Calculated properties

formula	symmetry	system	functional	calculated band gap [eV]
trigonal zinc indium antimonide Zn2InSb2	P-3m1	(11-20) face, 6.5 Å film	HSEsol+SOC	0.0